Simulation summary

According to DFT (PBE), a (100)-oriented surface of intermetallic Li3In (I4/mmm) (8.4 Å thick film) has a mean nearest-neighbour (NN) spacing of 2.867 Å, a slab thickness between the outermost nuclei of 6.388 Å and a minimum interatomic distance of 2.857 Å. According to MACE-MPA-0 (machine-learned potential), ZrNbO4 (zirconium niobium oxide) (P-4m2) has a volume of 11 Å^3/atom. According to PBE+D3(BJ), F substituting for O (site 5 of 6) in MgSnO2 (Cm) (1 in 16) has a total spin moment per cell of 1 Bohr magnetons and a largest single-site spin moment (m_max) of 0.017 Bohr magnetons. According to HSE06 hybrid DFT, a neutral N vacancy (site 2 of 8) in In4Ga3AlN8 (Cm) (32-atom cell) has a calculated maximum bandgap in the neighbourhood of the Fermi energy of 1.692 eV, a total spin moment per cell of 1 Bohr magnetons and a largest single-site spin moment (m_max) of 0.070 Bohr magnetons. According to HSE06@PBE, a freestanding sheet of HfSeS (P3m1) (1L) has a VBM depth below vacuum of 6.2 eV. According to DFT (PBEsol), a (001)-oriented surface of ordered Hf0.75Ti0.25O2 (Immm) (10.1 Å thick film) has an EA of 5.4 eV. At the HSE06 hybrid DFT level, ordered Hf0.5Ti0.5O2 (C2/m) shows a calculated band gap Eg of 4.3 eV. When Hf0.5Ti0.5O2 (orthorhombic, Pbcn) is measured, the optical gap is 3.42 eV (film, as deposited, indirect allowed transition, XPS Hf:Ti 0.48:0.52, optical absorption). At the r2SCAN meta-GGA level, a sheet of BAs (P63/mmc) (4 layers) shows an EA of 5.0 eV. At the DFT (PBE) level, a (100) thin film of ordered Sr0.5Ca0.5TiO3 (~8 Å thick) shows a lattice parameter a of 5.474 Å, a cell parameter along the b axis of 7.882 Å, a mean nearest-neighbour (NN) spacing of 1.997 Å and an out-of-plane distance between the outermost atoms of 7.410 Å. At the DFT (PBEsol) level, Cd6MgHg5S6Te6 (P31m) shows a volume of 29 Å^3/atom. At the DFT (PBEsol) level, a (010)-oriented surface of ordered Hg0.75Zn0.25Se0.5Te0.5 (Cm) (10.9 Å thick film) shows a VBM depth below vacuum of 5.1 eV. At the HSE06 hybrid DFT level, the (100) surface of Mg2SnSiN4 (I-4) (4.7 Å film) shows an EA of 3.1 eV. At the DFT (PBEsol) level, TiPd2PtSi3Ge (Pm) shows a ΔHf of -0.5 eV atom⁻¹. At the DFT (PBE) level, the (11-20) surface of SiSn (P3m1) (8.5 Å film, hydrogen-capped) shows a VBM depth below vacuum of 4.7 eV. According to r2SCAN meta-GGA, a (11-20)-oriented surface of intermetallic CoFe (P-6m2) (7.5 Å thick film) (remark: doubtful) has a spin polarisation of the electronic states near the Fermi level of -43.22 %. At the DFT (PBE) level, the (0001) surface of Co3Ir (P63/mmc) (6.2 Å film) shows a DOS within ~0.2 eV of EF of 1.263 states/eV per atom, a spin polarisation of the electronic states near the Fermi level of -32.73 % and a largest single-site spin moment (m_max) of 1.650 Bohr magnetons.